DFT results

Cu2ZrS3 in C2/m, (110) surface, 10.9 Å film
functional: r2SCAN meta-GGA
electron affinity χ: 4.58 eV

GeSi5 in P-6m2, Ga substituting for Si (site 2 of 5), 1 in 40
functional: DD-r2SCANH
calculated electronic gap between occupied and empty levels: 0.000 eV

Zr2Sn3S7Se3 in Cm, sheet, 1 layer
functional: HSE06+D3
cleaving energy: 0.21 J/m2

U2Ni2In in P4/mbm
functional: WC
total magnetic moment per atom: 0.46 μB/atom

LiCrSe2, (11-20) film, about 7 Å thick ({110} on the underlying cubic axes), with Na for the outermost Li
functional: HSEsol
largest single-site spin moment (m_max): 3.179 μB

Ca5Sn3H in Fmmm, Sr substituting for Ca (4-fold site), 1 in 20
functional: HSE06 hybrid DFT
density of electronic states g(E) within roughly 0.4 eV on either side of the Fermi level: 0.398 states/eV per atom

Cu₉LaSr₂ in C2/m, #12
functional: r2SCAN+SOC
density of electronic states g(E) within roughly 0.4 eV on either side of the Fermi level: 0.505 states/eV per atom

PdPt₂Co(112̄0) in R3̄m, #166, 5.4 Å film
functional: PBEsol+DMFT
max. long-lived d moment (PM state): 1.774 μB
maximum equal-time d-shell moment: 2.000 μB

Co₄FeTa in F4̄3m, #216, Sc replacing Ta, 1 in 4
functional: HSE06 hybrid DFT
ΔE_sub: -0.59 eV

Hf₆P₃Se₄S₂ in C2/m, #12
functional: PET-OMat-S (machine-learned potential)
remark: doubtful: it includes the strain energy of another functional's geometry
ΔH_mix relative to Hf₂PSe₂ (R3̄m) and Hf₂PS₂ (R3̄m): -0.394 meV atom⁻¹

NbW2Ge2Si4 in I4mm, (110) surface, 4.6 Å film
functional: MACE-MPA-0 (machine-learned potential)
surface energy per unit area: 1.54 J/m2

Zn₄Cd₂S₃Se₃ in Pm, #6, neutral S vacancy (site 2 of 3), 24-atom cell, from the pure elements
functional: SevenNet-l3i5 (machine-learned potential)
E_form: 3.13 eV

1T-PtS2 in P-3m1, Ru substituting for Pt, 1 in 9
functional: r2SCAN meta-GGA
remark: doubtful: the moment doesn't fit the electron count, so bands are partly filled on this k-mesh
total spin magnetic moment of the cell: 1.35 μB
largest single-site spin moment (m_max): 0.612 μB

SnPd₂Ca(001) in Pmmn, #59, 10.6 Å film
functional: HSE06 hybrid DFT
E_vac − E_F: 2.92 eV

Ir₂TaTi₅ in P4̄m2, #115, Ru replacing Ir, 1 in 8
functional: r2SCAN+rVV10
density of electronic states g(E) within roughly 0.4 eV on either side of the Fermi level: 1.093 states/eV per atom

Al₄Co₃ in R3̄m, #166
functional: PET-OMat-S (machine-learned potential)
modulus of rigidity (Hill average): 84.13 GPa
Young's modulus E in the Hill approximation: 211.5 GPa
single-crystal elastic constant C11: 270.8 GPa
single-crystal elastic constant C12: 93.51 GPa
single-crystal elastic constant C13: 81.24 GPa
single-crystal elastic constant C33: 252.4 GPa

Cu₂SrO₃ in Cmmm, #65, Ce replacing Sr, 1 in 6
functional: GGA-PBEsol
density of electronic states g(E) within roughly 0.4 eV on either side of the Fermi level: 0.397 states/eV per atom

Al₂CaBa₂P₄ in C2/m, #12
functional: PBEsol+D3
remark: doubtful
direction-averaged hole mass m_h (harmonic mean): 0.714 m0

SnMnTl₂Br₆ in R3̄, #148
functional: DFT-LDA
total magnetic moment per atom: 0.50 μB/atom

Al₅Ni₄Ti in P4/mmm, #123
functional: HSE06 hybrid DFT
density of electronic states g(E) within roughly 0.2 eV on either side of the Fermi level: 0.356 states/eV per atom

Sb₃Te₂S in P3̄m1, #164, Si replacing Sb (site 2 of 3), 1 in 18
functional: r2SCAN-L
calculated electronic gap between occupied and empty levels: 0.000 eV

HfSe₃ in P2₁/m, #11, Cu replacing Hf, 1 in 8
functional: HSE06 hybrid DFT
calculated largest energy gap near the Fermi level: 0.620 eV
calculated electronic gap between occupied and empty levels: 0.000 eV
observed: undoped HfSe3 (ZrSe3 type, P21/m): optical gap = 1.02 eV (diffuse reflectance spectroscopy)

ZnCd₃STe₃(112̄0) in R3m, #160, 6.6 Å film
functional: DFT-LDA
calculated VBM–CBM gap: 1.60 eV

HfTiAu8Zn6 in Cmmm
functional: BEEF-vdW
remark: doubtful: it includes the strain energy of another functional's geometry
formation energy from the elements: -0.20 eV atom⁻¹

BiSeBr, Sb substituting for Se in a sheet, 1 in 12
functional: DFT-LDA
total spin magnetic moment of the cell: 1 μB
largest single-site spin moment (m_max): 0.315 μB

Rh₇V₃(110) in C2/m, #12, 14.5 Å film
functional: GGA-PBEsol
calculated VBM–CBM gap: 0.00 eV

Fr2CuF6 in Fm-3m, Ag substituting for Cu, 1 in 4
functional: r2SCAN-L
remark: doubtful: it includes the strain energy of another functional's geometry
ΔE_sub: 1.30 eV

Cu₂YAs₂(112̄0) in P3̄m1, #164, 8.1 Å film
functional: HSE06 hybrid DFT
remark: doubtful: it includes the strain energy of another functional's geometry
surface energy per unit area: 0.91 J/m2

Al₂WV₃C₂(112̄0) in P3m1, #156, 5.8 Å film
functional: SOGGA
E_vac − E_F: 3.97 eV

MnYSi in Pnma, #62, neutral native Mn interstitial, 24-atom cell, from the pure elements
functional: HSE06 hybrid DFT
remark: doubtful: it includes the strain energy of another functional's geometry
E_form: 3.89 eV

Mg₃BN₃ in P4/mmm, #123
functional: GGA-PBEsol
formation energy from the elements: -0.90 eV atom⁻¹

VMoTaO6 in P-421m, (001) surface, 17.1 Å film
functional: HSE06 hybrid DFT
remark: doubtful
electron affinity χ: 4.22 eV